First-principles data

Within DFT (LDA), Al1 As2 Ga2 P1 (P3m1) is found to have a reciprocal of the direction-averaged inverse hole effective mass of 0.126 m0.
Within PBE+D3, Ag2Se (Pn-3m) (remark: doubtful) is found to have a reciprocal of the direction-averaged inverse hole effective mass of 0.767 m0, an elastic tensor component C11 of 44.86 GPa, an elastic tensor component C12 of 45.12 GPa and an elastic tensor component C44 of -1.07 GPa. Experimentally, Ag2Se (P212121) has a hole mass of 0.54 m_e.
ordered SnS1.5Se0.5 (Imm2) (-2.4% axial strain in the [100] direction) was studied in vdW-DF (remark: doubtful), where its reciprocal of the direction-averaged inverse hole effective mass equals 0.502 m0.
Al1 O4 Ta1 (Pbcn) ((001) plane strained biaxially by +1%) was studied in DFT (PBEsol), where its reciprocal of the direction-averaged inverse hole effective mass equals 1.443 m0, its strain-induced change in total energy equals 2.453 meV atom⁻¹ and its half-trace of the in-plane stress tensor (compression negative) equals 4.179 GPa.
tetragonal BiOI (P4/nmm) was studied in r2SCAN+D3(BJ), where its reciprocal of the direction-averaged inverse hole effective mass equals 0.641 m0.
Within DFT (LDA), ordered KTa0.5Nb0.5O3 (R3m) (remark: doubtful) is found to have a reciprocal of the direction-averaged inverse hole effective mass of 1.416 m0.
Within DFT (PBE), Ba2 Br6 Mg1 (P-3m1) is found to have a reciprocal of the direction-averaged inverse hole effective mass of 3.561 m0.
Within DFT (PBE), ordered Ge1.5Si1.5N4 (C2) ((010) in-plane biaxial strain of +2.4%, no out-of-plane cell relaxation) (remark: doubtful) is found to have a reciprocal of the direction-averaged inverse hole effective mass of 1.422 m0 and a strain-induced change in total energy of 17.62 meV atom⁻¹.
ordered AlP0.2Sb0.8 (R3m) was studied in PBE+D3 (remark: doubtful: the gap is so narrow that the bands may be inverted), where its reciprocal of the direction-averaged inverse hole effective mass equals 0.191 m0.
InAlN2 (Cm) (-1.5% uniaxial strain along [100]) was studied in RPBE, where its reciprocal of the direction-averaged inverse hole effective mass equals 0.362 m0, its strain-induced change in total energy equals 1.994 meV atom⁻¹ and its uniaxial stress (+ tensile, − compressive) equals -3.064 GPa.
Cd3 Mg3 Se1 Te5 (P3m1) ((10-10) plane strained biaxially by +3.6%) was studied in DFT (PBEsol), where its reciprocal of the direction-averaged inverse hole effective mass equals 0.252 m0, its strain-induced change in total energy equals 14.58 meV atom⁻¹ and its half-trace of the in-plane stress tensor (compression negative) equals 2.029 GPa.
La1 Lu1 O8 Ta2 (C2) ((100) plane strained biaxially by -3.6%) was studied in DFT (PBE), where its reciprocal of the direction-averaged inverse hole effective mass equals 1.969 m0.